DFT results

cubic indium oxide, As interstitial defect (Asᵢ)
functional: hybrid DFT (HSE06)
nearest-neighbour As–O distance, charge state +5: 1.83 angstrom
nearest-neighbour As–O distance, charge state +3: 1.79 angstrom

rutile tin dioxide, As replacing Sn (AsSn)
functional: hybrid DFT (HSE06)
nearest-neighbour As–O distance, charge state +1: 1.88 angstrom
As off-site displacement, q = +1: 0.00 angstrom

tetragonal lead titanate (space group P4mm), As replacing Ti (AsTi)
functional: hybrid DFT (HSE06)
nearest-neighbour As–O distance, charge state +1: 1.70 angstrom
As off-site displacement, q = +1: 0.01 angstrom
nearest-neighbour As–O distance, charge state -1: 1.74 angstrom
As off-site displacement, q = -1: 0.24 angstrom

B-Ta2O5 (space group C2/c), As on Ta's site
functional: DFT (r2SCAN)
nearest-neighbour As–O distance, charge state +2: 1.73 angstrom
As off-site displacement, q = +2: 0.18 angstrom
nearest-neighbour As–O distance, charge state +1: 1.76 angstrom
As off-site displacement, q = +1: 0.23 angstrom
nearest-neighbour As–O distance, charge state 0: 1.77 angstrom
As off-site displacement, q = 0: 0.13 angstrom